Calculated properties

LDA gives K2PdS2 (100) in Immm (10.8 Å film) a VBM depth below vacuum of 3.22 eV. r2SCANh predicts that a Si dopant on a N site (Si_N) in InGaNAs in Pmc21 (1 in 8) has a computed widest band gap in the vicinity of the Fermi level of 0.221 eV, a computed electronic gap between occupied and empty levels of 0.221 eV, a total spin moment m_s of the cell of 1 Bohr magnetons and a maximum spin magnetic moment on a single atom of 0.197 Bohr magnetons. mBEEF predicts that Hf2Pt2InSb in I-42d has a computed direct gap E_g,dir of 1.031 eV. optPBE-vdW gives Be3ZnTe4 in P-43m a cell volume per atom of 24.7 Å^3/atom.